When Hg4BeSe4Te (space group Imm2) is calculated with MACE-MPA-0 (machine-learned potential), the atomic volume is 29.0 A^3/atom.
When MgZnZr$_2$Rh$_2$ (space group Imma, no. 74) is calculated with MACE-MPA-0 (machine-learned potential), the atomic volume is 17.3 A^3/atom.
When Cd$_3$ZnTe$_4$ (space group Amm2, no. 38) is calculated with PET-OMat-S (machine-learned potential), the atomic volume is 34.6 A^3/atom.
We ran AK13 on Mg2AlIn3Se8 (space group R-3m) and found that its electron effective mass m* is 0.48 mₑ.
We ran MACE-MPA-0 (machine-learned potential) on SrMg$_2$PtPb (space group I4mm, no. 107) (remark: doubtful: it relaxed to a cell whose proportions differ from the given one's by over 8%) and found that its incompressibility is 40 GPa.
We ran sX-LDA on KPdS6Br (space group P312) and found that its computed bandgap is 0.00 eV.
When Sc$_2$InN (space group P6$_3$/mmc, no. 194) (in the unit cell of Y$_2$InN) is calculated with AM05, the computed bandgap is 0.00 eV.
We ran PBEsol on Zr$_3$CN$_2$ (space group P$\bar{3}$m1, no. 164) and found that its incompressibility is 257 GPa.
We ran r2SCAN on BaCu$_2$O$_2$ (space group I4$_1$/amd, no. 141) and found that its ε(0) is 14.7.
We ran HSE06+D3(BJ) on SrTl$_2$O$_2$ (space group R$\bar{3}$m, no. 166) and found that its atomic volume is 19.8 A^3/atom.
When SiBr2Cl (space group C2/m) (at 1 GPa) is calculated with HSE06+D3, the atomic volume is 30.9 A^3/atom.
When In$_2$Ga$_3$AlP$_6$ (space group P3m1, no. 156) is calculated with r2SCAN (remark: without LO-TO splitting), the highest optical phonon frequency at Γ is 453 cm^-1.
We ran PET-OMat-S (machine-learned potential) on ScPd$_5$Al$_4$ (space group P4/mmm, no. 123) and found that its frequency of the lowest Γ-point optical mode (negative values denote imaginary frequencies) is 55.47 cm^-1.
We ran r2SCAN on Al$_6$As$_5$Sb (space group P$\bar{4}$m2, no. 115) (remark: doubtful) and found that its m$_h$* (harmonic average over directions) is 0.300 mₑ.
When CsNaH$_2$I$_4$ (space group I422, no. 97) is calculated with PET-MAD-S 1.6 (machine-learned potential), the atomic volume is 36.7 A^3/atom.
We ran HSE06 on SrHg$_2$Ge$_2$ (space group I4/mmm, no. 139) (in the unit cell of SrHg$_2$In$_2$) and found that its frequency of the lowest Γ-point optical mode (negative values denote imaginary frequencies) is -74.33 cm^-1.